DFT results

Calculations on HfO2: polar orthorhombic HfO2 with 1 La, 1 O and 1 Ta added, and 2 Hf removed, in charge state −2, structure a9087d with PBEsol yield an energy from the start of -0.41 eV.

With r2SCAN, we obtain for PtCu (space group Pm-3m) a density of 16.05 g/cm³, an energy above competing phases of 60 meV/atom, a cohesive energy of 4.91 eV/atom and a states at Fermi level of 1.16 per eV per atom. Experiment gives PtCu (hongshiite, R-3m) a density of 15.75 g/cm³.